{"formula": "InGaZnO4 quenched into the amorphous state at 3 K ps⁻¹", "case": "Ga atom (bonded to 4 O; 3.47 Å from the defect) at interstitial H (charge +1; as a hydroxyl; nearest metals Zn at 2.5 Å, Zn at 2.6 Å, In at 2.7 Å, Zn at 2.9 Å and Zn at 3.0 Å)", "xc": "HSE06 on r2SCAN geometries", "remark": "such values missed their lab check; a learned potential made the glass; the sign means little, as η is near 1", "⁷¹Ga NMR quadrupolar coupling parameter C_Q [MHz]": 16.7}
{"formula": "Q³ α-cristobalite SiO2(101) surface (4.9 SiOH nm⁻²)", "case": "band of the antisymmetric deformation of CH3 bonded to C (12 modes per cell) at the reacting site after the step O-H* + Mo(NtBu)2(NMe2)2 → O-Mo(NtBu)2(NMe2)* + HNMe2, supercell cross-section 1.6 nm²", "xc": "PBEsol", "remark": "such values missed their lab check in r2SCAN+rVV10; the product may have lower forms", "harmonic vibrational frequency (intensity-weighted average) [1/cm]": 1420}